[BEEF-vdW] TiRu₂Ni [P4/mmm]: elastic constant C13 = 188.8 GPa, elastic constant C33 = 273.2 GPa, elastic constant C44 = 145.1 GPa, VRH Poisson's ratio = 0.304, isotropic aggregate VP = 6.111 km/s, transverse elastic wave velocity in the polycrystal = 3.240 km/s
[PBEsol] ordered Sr₀.₈Ca₀.₂O [I4/m]: elastic constant C13 = 49.53 GPa, elastic constant C33 = 190.5 GPa, elastic constant C44 = 57.36 GPa, VRH Poisson's ratio = 0.235, isotropic aggregate VP = 6.128 km/s, transverse elastic wave velocity in the polycrystal = 3.608 km/s